Simulation summary

At the PBEsol+SOC level, LiMoCl6 in R-3 shows a density of states within about 0.2 eV of the Fermi level of 0.574 states/eV per atom, a largest spin moment on one atom of 0.841 μB and a largest orbital moment on one atom, in size of 0.128 μB. At the AM05 level, ScRh3 in P6_3/mmc, no. 194 shows a density of states within about 0.2 eV of the Fermi level of 0.791 states/eV per atom. At the SOGGA11 level, Zr2SSeTe2 in P3m1 (at 1.5 GPa) shows a density of states within about 0.2 eV of the Fermi level of 0.203 states/eV per atom. At the r2SCAN+rVV10 level, InPd in P63/mmc shows a density of states within about 0.2 eV of the Fermi level of 0.330 states/eV per atom and a mean Fermi velocity of 9.836 10⁵ m/s. At the HISS level, ScNbMoGa in P4mm, no. 99 ((110) biaxial strain, ε = +0.5%) shows a density of states within about 0.2 eV of the Fermi level of 0.443 states/eV per atom, a mean Fermi velocity of 4.467 10⁵ m/s, an energy relative to the unstrained cell of 0.125 meV/atom and a mean in-plane stress, positive in tension of 0.435 GPa. At the PBEsol level, Zr2InN in P6_3/mmc, no. 194 ((0001) biaxial strain, ε = +0.75%) shows a density of states within about 0.2 eV of the Fermi level of 0.422 states/eV per atom, an energy relative to the unstrained cell of 1.388 meV/atom and a mean in-plane stress, positive in tension of 1.694 GPa. According to LDA, MgCd2SnO4 in R3m, no. 160 has a density of states within about 0.2 eV of the Fermi level of 0.114 states/eV per atom. According to LDA, ZrTiAu8 in P4/m (remark: doubtful) has a density of states within about 0.2 eV of the Fermi level of 0.543 states/eV per atom. At the r2SCAN+D3(BJ)-ATM level, Rh2AlB2 in I4/mmm, no. 139 shows a density of states within about 0.2 eV of the Fermi level of 0.329 states/eV per atom, a Drude plasma energy (mean over directions) of 4.218 eV, a Drude plasma energy (in the basal plane) of 4.763 eV, a Drude plasma energy (along c) of 2.829 eV, a resistivity times mean free path, ρλ (mean over directions) of 13.69 10⁻¹⁶ Ω m² and a resistivity times mean free path, ρλ (in the basal plane) of 10.67 10⁻¹⁶ Ω m². According to MS2, LaPdZnGe2 in I-4m2, no. 119 ((110) in-plane biaxial strain of +2%, no out-of-plane cell relaxation) has a density of states within about 0.2 eV of the Fermi level of 0.257 states/eV per atom. At the WC level, L12 TaRh3 (+1.2% uniaxial strain parallel to [001]) shows a density of states within about 0.2 eV of the Fermi level of 0.537 states/eV per atom and a mean Fermi velocity of 5.248 10⁵ m/s. At the WC level, SrAu4Ag in F-43m, no. 216 (remark: doubtful) shows a density of states within about 0.2 eV of the Fermi level of 0.399 states/eV per atom. According to HSE06, NbPt6Sn in P4/mmm, no. 123 has a density of states within about 0.2 eV of the Fermi level of 0.464 states/eV per atom. At the HSE06 level, CoPtSi4 in P4/mmm, no. 123 shows a density of states within about 0.2 eV of the Fermi level of 0.198 states/eV per atom. According to PBEsol, MnFe2Ni in I4/mmm, no. 139 ((001) biaxial strain, ε = +1%) (remark: doubtful) has a density of states within about 0.2 eV of the Fermi level of 0.989 states/eV per atom, a mean Fermi velocity of 2.489 10⁵ m/s, a spin polarisation near the Fermi level of -30.98 %, a largest spin moment on one atom of 2.257 μB, an energy relative to the unstrained cell of 2.466 meV/atom and a mean in-plane stress, positive in tension of 3.499 GPa. According to WC, Au2Al in I4/mcm, no. 140 (remark: doubtful) has a density of states within about 0.2 eV of the Fermi level of 0.212 states/eV per atom. According to LDA, Hf2CCd in R3m, no. 160 has a density of states within about 0.2 eV of the Fermi level of 0.563 states/eV per atom and a mean Fermi velocity of 3.400 10⁵ m/s. According to HSE06, La2Ag4ZnIn3 in Amm2, no. 38 (remark: doubtful) has a density of states within about 0.2 eV of the Fermi level of 0.479 states/eV per atom. At the mBEEF level, BeZnGe2Bi4 in I-4, no. 82 shows a density of states within about 0.2 eV of the Fermi level of 0.085 states/eV per atom. According to PBEsol, Hf2GaN in R3m (at 5 GPa) has a density of states within about 0.2 eV of the Fermi level of 0.332 states/eV per atom, a mean Fermi velocity of 5.245 10⁵ m/s, a Drude plasma energy (mean over directions) of 4.280 eV, a Drude plasma energy (in the basal plane) of 4.679 eV, a Drude plasma energy (along c) of 3.342 eV and a resistivity times mean free path, ρλ (mean over directions) of 15.69 10⁻¹⁶ Ω m². According to HSE12s, BaAgZn2 in Fm-3m, no. 225 has a density of states within about 0.2 eV of the Fermi level of 0.820 states/eV per atom and a mean Fermi velocity of 4.532 10⁵ m/s. At the TASK level, Mg3SnSe4 in P4/mmm, no. 123 (at the lattice parameters of Mg3SnS4) shows a density of states within about 0.2 eV of the Fermi level of 0.007 states/eV per atom. According to r2SCAN+D3(BJ), In3As2 in R-3m has a density of states within about 0.2 eV of the Fermi level of 0.285 states/eV per atom. According to r2SCAN, RaPdI6 in R-3m, no. 166 has a density of states within about 0.2 eV of the Fermi level of 0.253 states/eV per atom.